Interstitial P (P_i) in zinc-blende indium(III) phosphide in F-43m (charge 0, spin 1/2, about Cs symmetry, nucleus: P with 4 In at 2.55 to 2.58 Å, 3.4 Å from the atom with the most spin, mean of 2 alike) was studied in DFT-HSE06 (remark: the isotropic part lacks core polarization), where its principal ³¹P hyperfine value (smallest in size) equals 74.1 MHz, its principal ³¹P hyperfine value (middle in size) equals 74.2 MHz and its principal ³¹P hyperfine value (largest in size) equals 94.2 MHz. An O atom (of a hydroxyl; neighbours Zn at 2.12 Å (which has 4 O), In at 2.25 Å (5 O), In at 2.40 Å (6 O); H at 0.970 Å; 0.97 Å from the defect) at interstitial H (charge +1; as a hydroxyl; nearest metals In at 2.8 Å, Zn at 2.9 Å, In at 3.0 Å, Zn at 3.0 Å and In at 3.1 Å) in amorphous InGaZnO4 of low density (5.24 g/cm³) (1 eV broadening, energy scale calibrated to ZnO's measured peak) was studied in LAK with a full core hole on r2SCAN geometries (remark: such values missed their lab check; a learned potential made the glass; includes a lasting rearrangement of the glass), where its onset of the O K-edge absorption (where the cross-section reaches 0.25 Mb) equals 532.88 eV, its centroid of the O K-edge absorption (over 528 to 548 eV) equals 539.03 eV, its peak energy of the O K-edge absorption (1st of 3 peaks) equals 535.2 eV, its peak energy of the O K-edge absorption (2nd of 3 peaks) equals 537.6 eV and its peak energy of the O K-edge absorption (3rd of 3 peaks) equals 544.0 eV. gaseous TiFCl2 (name: dichlorofluorotitanium) was studied in ωB97X-D3(BJ), where its harmonic wavenumber (mode 1 of 6 in ascending order) equals 97 cm-1, its harmonic wavenumber (mode 2 of 6 in ascending order) equals 106 cm-1, its harmonic wavenumber (mode 3 of 6 in ascending order) equals 153 cm-1, its harmonic wavenumber (mode 4 of 6 in ascending order) equals 407 cm-1, its harmonic wavenumber (mode 5 of 6 in ascending order) equals 511 cm-1 and its harmonic wavenumber (mode 6 of 6 in ascending order) equals 756 cm-1. An O atom (bonded to 2 In and 2 Zn; 3.36 Å from the defect) at an O vacancy (charge +2; the missing O was bonded to 2 In and 2 Zn; nearest metals In at 1.6 Å, Zn at 2.8 Å, In at 2.8 Å, Zn at 3.2 Å and Zn at 3.2 Å) in indium zinc oxide (amorphous, 1 In per 3 Zn) was studied in DFT-r2SCAN (remark: not checked against measurements; a learned potential made the glass; includes a lasting rearrangement of the glass; without the cell's charged background, about 0.2 eV higher per unit of positive charge; with the core hole its sign may differ), where its initial-state O 1s binding-energy shift (relative to its element's mean in the defect-free film) equals 0.60 eV and its initial-state O 1s binding-energy shift (relative to the same atom without the defect) equals 0.02 eV. GeH4 adsorbed on bare Ti-terminated TiN(111) (coverage 1.08 per nm², reacted: split into GeH (on Ti) and 3 × H (on Ti), 3 Ge-H bonds opened) was studied in r2SCAN+rVV10 (remark: may include a change of the slab's magnetic state; the slab's magnetism is unchecked; the slab's magnetism is probably much exaggerated), where its net Bader charge on the adsorbate's original atoms equals -3.20 e, its work function change on adsorption equals 0.05 eV and its magnitude of the adsorbate's Hirshfeld spin moment equals 0.04 μB. Within ωB97M-V//ωB97X-D3(BJ), the gas-phase dissociation Ge(OH)(hfac) → Ge(OH) + hfac (hfac: hexafluoroacetylacetonato) (remark: not checked against measurements) is found to have a bond dissociation energy at 0 K of 4.21 eV. Within scalar-relativistic CCSD(T), the isolated neutral Mo–Hg diatomic system (lowest electronic state found, relative to the separate atoms) (remark: not checked against measurements) is found to have an interaction energy (1.4 Å apart) of 52.26 eV, an interaction energy (1.5 Å apart) of 35.97 eV, an interaction energy (1.6 Å apart) of 25.02 eV, an interaction energy (1.8 Å apart) of 11.82 eV, an interaction energy (2 Å apart) of 5.244 eV and an interaction energy (2.2 Å apart) of 2.118 eV. An Al atom (in C4H10Al; bonded to 2 C, and to 2 N of the surface) of the adsorbed product of the step N-H* + AlEt3 → N-AlEt2* + C2H6 on AlN(10-10) with one NH2 on each surface Al atom and one H on each surface N atom (coverage 1.08 per nm²) was studied in r2SCAN ΔSCF on r2SCAN+rVV10 geometries (remark: not checked against measurements; the product may have lower forms), where its core-level Al 2p3/2 binding-energy shift (relative to Al bonded to 3 C in gaseous AlEt3) equals -1.82 eV, its initial-state part of the Al 2p3/2 shift (relative to Al bonded to 3 C in gaseous AlEt3) equals -0.45 eV and its final-state (screening) part of the Al 2p3/2 shift (relative to Al bonded to 3 C in gaseous AlEt3) equals -1.37 eV. Within ωB97X-D3(BJ), the homogeneous gas reaction of Co(CO)2(NO) with N2O yielding CoO(CO)2(NO) and N2 by transfer of an oxygen atom (remark: spin-contaminated) is found to have a transition-state entropy at 298 K and 1 bar (relative to the separated reactants, triplet path, step 1 of 2) of -126.8 J/(mol K) and a zero-point contribution to the transition-state enthalpy (relative to the separated reactants, triplet path, step 1 of 2) of -8.1 kJ/mol. Mg replacing Al (Mg_Al) in α-aluminum oxide (charge 0, spin 1/2, about C1 symmetry, nucleus: O with 4 Al at 1.88 to 2.04 Å, 2.46 Å from the atom with the most spin) was studied in PBEsol on HSE06 geometries, where its isotropic ¹⁷O hyperfine coupling a equals -12.5 MHz, its axial ¹⁷O hyperfine coupling b (A∥ = a + 2b) equals -29.4 MHz, its quadrupole coupling eQVzz/h of ¹⁷O equals -1.39 MHz and its net spin on the atom (in its Voronoi cell) equals 0.183 electrons. Within HSE06-D3(BJ)//r2SCAN+rVV10, the reaction SiH2Cl* → SiHCl* + H* (decomposition of an adsorbed fragment; the group's H moves to a surface Si atom that is three or more bonds from its site, and its Si atom bonds to a surface Si atom that is two bonds from its site) at the two atoms of one dimer (Si-SiH2Cl and Si-Cl) on otherwise bare Si(001)-(2×1) (2.36 nm² cell) (remark: not checked against measurements; a bare dimer is flat rather than buckled in some state) is found to have a reaction energy of -0.53 eV and a reaction energy (to the product, at the best site found) of -0.83 eV. perovskite LaScO3 ((111) film at +2% biaxial strain, space group P21/c) was studied in r2SCAN+rVV10 (remark: not checked against measurements), where its calculated band gap equals 4.49 eV. N on O's site in amorphous In-Ga-Zn oxide (In:Ga:Zn = 1:1:2) (at an O site originally bonded to Zn at 1.97 Å, In at 2.12 Å, In at 2.17 Å, In at 2.30 Å) was studied in HSE06 (relaxed in HSE06) (remark: a learned potential made the glass; not checked against measurements, and a related check on crystals missed; one site in one model), where its transition level below conduction band (+1/0) equals 0.85 eV, its transition level below conduction band (0/-1) equals 1.14 eV, its transition level above valence band (+1/-1) equals 1.51 eV, its transition level above valence band (+1/0) equals 1.66 eV and its transition level above valence band (0/-1) equals 1.36 eV. Pd_5 on bare β-Mo2N-type tetragonal W2N(001) (unreacted with the surface) was studied in DFT-PBEsol (remark: the same calculation in r2SCAN+rVV10 missed its lab check; the surface is metastable, as it has a lower form), where its energy of the heaped or upright form less the flat-lying form equals 2.56 eV. Within scalar-relativistic LDA, the isolated neutral Ar–Ni diatomic system (lowest electronic state found, classical scattering by the repulsive part of the potential, by centre-of-mass energy) (remark: not checked against measurements) is found to have a momentum-transfer cross section (at 100 eV) of 2.97 Å², a momentum-transfer cross section (at 300 eV) of 1.79 Å², a momentum-transfer cross section (at 1000 eV) of 0.966 Å² and a momentum-transfer cross section (at 3000 eV) of 0.464 Å². Ti(N(CH3)2)4 adsorbed on Al-terminated γ-TiAl(110) was studied in rev-vdW-DF2, where its shortest bond from adsorbate Ti to surface Al equals 3.18 Å, its shortest bond from adsorbate N to surface Al equals 1.98 Å, its longest Ti-N bond length within the adsorbate equals 2.23 Å and its longest C-N bond length within the adsorbate equals 1.48 Å. Within rev-vdW-DF2//r2SCAN+rVV10, the etch step (*O)SiF3 + COF2(g) → *OCOF + SiF4(g) (COF2 breaking the last Si-O back bond; once the site has reacted with 2 HF) on (101) face of low cristobalite (SiO2) bearing 4.9 F atoms per nm² (1.63 nm² cell) (remark: not checked against measurements; a better way to the gas may need less) is found to have a desorption energy of the gaseous product of 0.22 eV. An In atom (bonded to 6 O; 3.15 Å from the defect) at interstitial H (charge -1; as H on metal; nearest metals In at 1.9 Å, In at 2.2 Å, In at 2.6 Å, In at 3.2 Å and In at 3.3 Å) in a-InGaZnO (In:Ga:Zn = 10:1:1) was studied in HSE06 on r2SCAN geometries (remark: such values missed their lab check, which had only other elements; a learned potential made the glass; usually not the lowest form at this charge), where its quadrupole coupling C_Q of ¹¹⁵In equals 107 MHz. Within DFT-HSE06, an added Cl atom (bonded to 1 Zn at 2.36 Å, 1 Al at 2.52 Å and 1 Ga at 2.52 Å; 0.8 Å into the amorphous InGa3Zn2O8 from the interface) at an O vacancy with added Cl (charge +1; 0.8 Å into the amorphous InGa3Zn2O8 from the interface) in a stack of amorphous Al2O3 on amorphous InGa3Zn2O8 (remark: one small model of the interface) is found to have an intrinsic-atomic-orbital (IAO) charge of Cl (ground state) of -0.31 e. Within r2SCAN+rVV10, a free-standing (111) film of 5 cation layers cut from polar orthorhombic (Pca21) HfO2 (polar axis c, 1×2 cell, with 1 × (O²⁻ added on the positive face and O²⁻ taken off on the negative face) per 90 Å² cell) (remark: not checked against measurements) is found to have a surface stress along the cell's 7.11 Å edge (positive if tensile) of 5.85 N/m, a surface stress perpendicular to the cell's 7.11 Å edge (positive if tensile) of 3.36 N/m and a magnitude of the shear surface stress along the cell's 7.11 Å edge of 0.58 N/m. The reaction Al-O + NH3 → Al-NH2 + H-O of one molecule with one Al-O bond in glassy HfAl2O5 (at one 1.85 Å bond picked as typical, with the attacked Al bonded to 5 O, and the leaving O to 3 Al at angles of 100° and 131° to the bond) was studied in rev-vdW-DF2 on r2SCAN+rVV10 geometries (remark: not checked against measurements; a learned potential made the glass; other bonds change too; the search is unsure in glasses with a metal), where its energy of the molecule beside the bond before it reacts (relative to the free gas and the empty glass) equals 0.86 eV. the gas-phase dissociative electron attachment e⁻ + AlMe2(NHMe) → AlMe2 + NHMe⁻ was studied in B2GP-PLYP-D3(BJ)//ωB97X-D3(BJ) (remark: not checked against measurements), where its thermochemical threshold energy at 0 K equals 3.97 eV. single Y atom on free-standing graphene with a six-atom vacancy (one ring removed) whose 6 edge atoms are each terminated by one H was studied in r2SCAN+rVV10 (remark: this method missed its lab check), where its binding energy (at its deepest site, against the free atom, positive if bound) equals 2.16 eV, its energy relative to the free atom (at the transition state for passing through) equals -1.10 eV, its energy relative to bulk Y (at its deepest site) equals 2.17 eV, its energy relative to bulk Y (at the transition state for passing through) equals 3.24 eV, its energy relative to an adatom on the pristine sheet (at its deepest site) equals -0.41 eV and its energy relative to an adatom on the pristine sheet (at the transition state for passing through) equals 0.65 eV. Within DFT-r2SCAN, interstitial C solute at an asymmetric Σ23 40.5° grain boundary in bcc Mo with (5 -14 3)/(-5 -13 6) boundary planes (site ranked 17 of 82 from the most stable by a learned potential, 0.66 solute atoms per nm²) (remark: not checked against measurements) is found to have a segregation energy from its most stable site in bulk Mo (negative if bound) of -1.49 eV. HfCl3I → HfCl2I + Cl (gas phase) was studied in B2GP-PLYP-D3(BJ)//ωB97X-D3(BJ) (remark: not checked against measurements), where its bond dissociation energy at 0 K equals 5.26 eV. A vacancy on O's site in β-Ga2O3 in C2/m (threefold (two octahedral Ga neighbors) O site, neutral, 1e20 defects/cm³) was studied in PBEsol (partly with r2SCAN force constants) + T-matrix and Boltzmann transport (remark: the same calculation in r2SCAN missed its lab check; the longest shear waves are probably too slow; a lower structure may have been missed; this charge state may not be the stable one), where its mean phonon-defect scattering rate (1 THz) equals 15 ns⁻¹. Within r2SCAN+rVV10, germanium-doped zinc blende AlN, 12.5% of cation sites, with vacancy compensation on 4.17% of cation sites (stress-free, one quasi-random Al40Ge6N48 cell) is found to have a mean Bader charge of Al of 2.49 e, a mean Bader charge of Ge of 2.06 e and a mean Bader charge of N of -2.33 e. Within optB88-vdW//rev-vdW-DF2, CCHCH(O)CHCCC adsorbed on Ru(10-11) (remark: the same calculation in rev-vdW-DF2 missed its lab check) is found to have a formation energy (against CH4(g), H2O(g) and H2(g)) of 7.09 eV. a freestanding (100)-oriented monoclinic Hf0.5Zr0.5O2 (P21/c) thin film with a thickness of 6 cation layers (Hf and Zr in alternate planes, at -3% biaxial strain, bare) was studied in one-shot HSE06 on r2SCAN+rVV10 orbitals and geometries (remark: not checked against measurements; the k-mesh can miss a band edge), where its ionisation energy (mean of both faces) equals 8.30 eV, its electron affinity (mean of both faces) equals 2.80 eV and its calculated band gap (counting any surface states) equals 5.51 eV. An O atom (bonded to 2 In and 2 Ga; 3.49 Å from the defect) at an O vacancy (charge 0; the missing O was bonded to 2 In and 1 Ga; nearest metals In at 1.6 Å, In at 1.8 Å, In at 2.7 Å, Ga at 2.8 Å and Ga at 3.4 Å) in amorphous In-Ga-Zn oxide (In:Ga:Zn = 2:1:1) was studied in DFT-r2SCAN (remark: such values missed their lab check; a learned potential made the glass), where its quadrupole coupling C_Q of ¹⁷O equals -2.63 MHz and its field-gradient asymmetry η equals 0.57. Within PBE0-D3(BJ)//ωB97X-D3(BJ) (ωB97X-V for some structures), an intermediate in the gas-phase ligand-exchange reaction Co(CH2CHCH2)(CO)3 + AlH3 → CoH(CO)3 + AlH2(CH2CHCH2) (singlet, with both the old and the new bonds, off the path) (remark: not checked against measurements) is found to have an enthalpy at 298 K relative to the separated reactants of -64.1 kJ/mol. Within PBE0-D3(BJ), the gas-phase reaction MoO(NMe2)4 → Mo(O)H(NMe2)3 + MeN=CH2 (remark: not checked against measurements) is found to have a reaction enthalpy at 298 K of 111.9 kJ/mol and a reaction entropy at 298 K and 1 bar of 179 J/(mol K).